Simulation summary

[G0W0 with spin-orbit coupling] Sr4As2O in #139: computed VBM–CBM gap = 2.34 eV
[r2SCAN meta-GGA] Hf5W3O19 in #2: computed VBM–CBM gap = 2.66 eV